NiSi₂ (Fm3̄m), one C atom captured by the Ni monovacancy, C neighboring 4 Si, incl. Ni vacancy formation, μ_C from CH₄ with H₂ as product, μ_Ni from pure Ni
functional: PBEsol on rescaled r2SCAN geometries
remark: not checked against measurements
solution energy without ZPE correction: 5.59 eV
energy of solution corrected for zero-point vibrations using r2SCAN frequencies: 5.05 eV

Ni₂Si (Pnma), Si-site Sc
functional: RPBE on r2SCAN geometries
remark: not checked against measurements
defect formation energy of dissolved Sc, chemical potentials fixed by bulk Sc and bulk Si: 0.58 eV

Nb₂N (P3̄1m), Ta interstitial defect
functional: RPBE on r2SCAN geometries
remark: not checked against measurements; a lower, disordered structure isn't counted; it pushes an atom of Nb off its site
dissolution energy of Ta, referenced to bulk Ta: 7.67 eV

Al₂Au (Fm3̄m), Al-site Ir
functional: optB86b-vdW on r2SCAN geometries
remark: not checked against measurements
defect formation energy of dissolved Ir, chemical potentials fixed by bulk Ir and bulk Al: 1.61 eV

Mo₂C (Pbcn), Mo-site Pd
functional: PBEsol on r2SCAN geometries
remark: not checked against measurements
defect formation energy of dissolved Pd, chemical potentials fixed by bulk Pd and bulk Mo: 1.56 eV

IrO₂ (P4₂/mnm), O-site Sn
functional: RPBE on r2SCAN geometries
remark: not checked against measurements
solution energy of Sn relative to bulk Sn and O₂: 5.73 eV

Ni₃Si (Pm3̄m), Ni-site Ag, chemical-potential range limited by precipitation of the pure elements or by vacancies forming spontaneously, without other compounds as competing phases
functional: RPBE on r2SCAN geometries
remark: not checked against measurements
solution energy of Ag under Ni-rich conditions, relative to bulk Ag: 1.78 eV
solution energy of Ag under Si-rich conditions, relative to bulk Ag: 1.22 eV

TiN (Fm3̄m), N-site Rh, chemical-potential range limited by precipitation of the pure elements or by vacancies forming spontaneously, without other compounds as competing phases
functional: optB86b-vdW on r2SCAN geometries
remark: not checked against measurements
solution energy of Rh under Ti-rich conditions, relative to bulk Rh: 3.94 eV
solution energy of Rh under N-rich conditions, relative to bulk Rh: 6.45 eV

Ru2Al3 (I4/mmm), Ir on Al's site, the lowest of the inequivalent sites, rich limits set by the pure elements or spontaneous vacancies, ignoring other compounds
functional: optB86b-vdW on r2SCAN geometries
remark: not checked against measurements
solution energy of Ir under Ru-rich conditions, relative to bulk Ir: 0.81 eV
solution energy of Ir under Al-rich conditions, relative to bulk Ir: 1.92 eV

MoN (Pnma), Os on Mo's site
functional: optB86b-vdW on r2SCAN geometries
remark: not checked against measurements; the perfect host can distort, which makes this less sure
defect formation energy of dissolved Os, chemical potentials fixed by bulk Os and bulk Mo: 2.61 eV

Al₂Cu (I4/mcm), Al-site Sc, chemical-potential range limited by precipitation of the pure elements or by vacancies forming spontaneously, without other compounds as competing phases
functional: RPBE on r2SCAN geometries
remark: not checked against measurements
solution energy of Sc under Cu-rich conditions, relative to bulk Sc: -0.94 eV
solution energy of Sc under Al-rich conditions, relative to bulk Sc: -0.71 eV

amorphous Al₂O₃ with one added Ta atom, charge +2, Fermi level at the gap centre, ⟨lowest-energy site⟩ averaged over the simulation cells
functional: r2SCAN+rVV10 on r2SCAN geometries
remark: not checked against measurements; a learned potential made the glass
dissolution energy relative to bulk Ta: 1.64 eV
E_sol (ref. free Ta atom): -6.66 eV

amorphous As₂Se₃ with one added Rh atom, charge +3, Fermi level at the gap centre, ⟨lowest-energy site⟩ averaged over the simulation cells
functional: r2SCAN
remark: not checked against measurements; a learned potential made the glass; the guest binds to a flaw of the glass in some cells
dissolution energy relative to bulk Rh: 1.02 eV
E_sol (ref. free Rh atom): -4.39 eV

amorphous H₁₂Si₁₀₈ (a-Si:H, 10 at.% H), one Xe atom, min.-energy site, 1 cell, d(center–nearest atom) = 2.34 Å in pristine glass, min. contact d(Xe···H) = 2.60 Å
functional: r2SCAN+rVV10
remark: not checked against measurements; a learned potential made the glass
binding energy of the dissolved species in the host (free gas as zero, negative if bound): 0.41 eV
ZPE term in the dissolution energy: 0.01 eV

TiSi (Pnma), Si-site Y, chemical-potential range limited by precipitation of the pure elements or by vacancies forming spontaneously, without other compounds as competing phases
functional: r2SCAN
remark: not checked against measurements
solution energy of Y under Ti-rich conditions, relative to bulk Y: 3.14 eV
solution energy of Y under Si-rich conditions, relative to bulk Y: 4.75 eV

HfN (Fm3̄m), N-site Sb, chemical-potential range limited by precipitation of the pure elements or by vacancies forming spontaneously, without other compounds as competing phases
functional: r2SCAN
remark: not checked against measurements
solution energy of Sb under Hf-rich conditions, relative to bulk Sb: 7.06 eV
solution energy of Sb under N-rich conditions, relative to bulk Sb: 7.95 eV

an extra Ti atom in amorphous Al2O3, charge +1, Fermi level at mid-gap, mean over cells' lowest sites
functional: PBEsol on r2SCAN geometries
remark: not checked against measurements; a learned potential made the glass; charge or spin leaves the guest in some cells; an electronic state is unsure
dissolution energy relative to bulk Ti: 0.33 eV
E_sol (ref. free Ti atom): -5.49 eV

amorphous TiO₂ with one added W atom, charge +6, Fermi level at the gap centre, ⟨lowest-energy site⟩ averaged over the simulation cells
functional: r2SCAN+rVV10 on r2SCAN geometries
remark: not checked against measurements; a learned potential made the glass
dissolution energy relative to bulk W: -6.03 eV
E_sol (ref. free W atom): -14.38 eV

NbN (P6̄m2), one O atom captured by the N monovacancy, O coordinated by 6 Nb and 2 N, vacancy formation energy included, O referenced to O₂ gas and removed N to elemental N
functional: PBEsol on rescaled r2SCAN geometries
remark: not checked against measurements
solution energy without ZPE correction: -1.07 eV
energy of solution corrected for zero-point vibrations using r2SCAN frequencies: -1.04 eV

NbC (Fm3̄m), Nb-site Rh, chemical-potential range limited by precipitation of the pure elements or by vacancies forming spontaneously, without other compounds as competing phases
functional: r2SCAN
remark: not checked against measurements
solution energy of Rh under Nb-rich conditions, relative to bulk Rh: 2.28 eV
solution energy of Rh under C-rich conditions, relative to bulk Rh: 2.21 eV

Ta₄N₅ (I4/m), F interstitial defect, energetically preferred site, F with 6 N and 3 Ta neighbors, referenced to F₂ gas
functional: r2SCAN
remark: not checked against measurements
solution energy without ZPE correction: -0.02 eV
ZPE-corrected solution energy: 0.03 eV

W (Pm3̄n), B bound to a monovacancy, B at an W vacancy, lowest-energy inequivalent site, CN = 8 W, vacancy E_f included, μ_B from α-rhombohedral B
functional: RPBE on rescaled r2SCAN geometries
remark: not checked against measurements
solution energy without ZPE correction: 2.29 eV

TaSi₂ (P6₂22), Si-site Y
functional: PBEsol on r2SCAN geometries
remark: not checked against measurements
defect formation energy of dissolved Y, chemical potentials fixed by bulk Y and bulk Si: 3.21 eV

Al (Fm3̄m), I bound to a monovacancy, I coordinated by 12 Al, vacancy formation energy included, I referenced to gas-phase I2
functional: RPBE on rescaled r2SCAN geometries
remark: not checked against measurements
solution energy without ZPE correction: 3.10 eV
energy of solution corrected for zero-point vibrations using r2SCAN frequencies: 3.12 eV